Simulation summary

| Formula | Symmetry | System | Theory | Remark | Result |
|---|---|---|---|---|---|
| (010) monoclinic HfNb2TiC4 surface | #12 | slab thickness = 7.9 Å | SevenNet-l3i5 (machine-learned potential) | - | surface energy per unit area 2.88 J/m^2 |
| triclinic BiSi15 | #1 | intermediate defect pair | GFN1-xTB (tight binding) | doubtful: the reference from which the result counts may be unsound | pair association energy (negative favors association) 0.217 eV |